Computed values

Q: What does HSE06 give for the complex formed by a Mn dopant on a Ga site and the Li interstitial in α-GaN (charge +1, spin 2, about C1 symmetry, nucleus: Ga with 4 N at 1.94 to 1.96 Å, 3.14 Å from the atom with the most spin) (remark: the isotropic part lacks core polarization)?
A: The principal ⁶⁹Ga hyperfine value (smallest in size) is 12.4 MHz, the principal ⁶⁹Ga hyperfine value (middle in size) is 13.0 MHz and the principal ⁶⁹Ga hyperfine value (largest in size) is 15.7 MHz.

Task: estimate the HSE06 result for the complex formed by a Be dopant on a Ga site and a Li dopant on a Ga site in monoclinic Ga$_{2}$O$_{3}$ (charge -2, spin 1/2, on the Ga site with 4 O at a mean 1.84 Å and the Ga site with 6 O at a mean 2.00 Å, about C1 symmetry, nucleus: Ga with 4 O at 1.82 to 1.88 Å, 1.88 Å from the atom with the most spin) (remark: the isotropic part lacks core polarization).
Answer: principal ⁶⁹Ga hyperfine value (smallest in size) -93.3 MHz, principal ⁶⁹Ga hyperfine value (middle in size) -97.1 MHz and principal ⁶⁹Ga hyperfine value (largest in size) -99.5 MHz